{"formula": "clean Ge(100)-p(2×2) with buckled dimers", "case": "surface Ge atom (bonded to 4 Ge, and to Ru of the adsorbate; 1.9 Å below the adsorbate-free surface's top heavy atom) beside intact adsorbed Ru(EtCp)2, coverage 0.78 × 10¹⁴ cm⁻²", "xc": "r2SCAN ΔSCF on r2SCAN+rVV10 geometries", "remark": "its lab check passed, but had no case like this; partly dissociated, with a bond stretched by over 18%; a 3p hole stands in for the 3d one", "Ge 3d5/2 core ionization energy (relative to the vacuum level of the surface with no adsorbate, calibrated using one experimental peak) [eV]": 33.88, "germanium 3d5/2 core-electron binding energy shift (ΔCEBE) from the same level in the substrate [eV]": 0.08, "initial-state contribution to the Ge 3d5/2 core-level shift relative to the substrate peak [eV]": 0.11, "screening component of the substrate-referenced germanium 3d5/2 binding-energy shift [eV]": -0.03}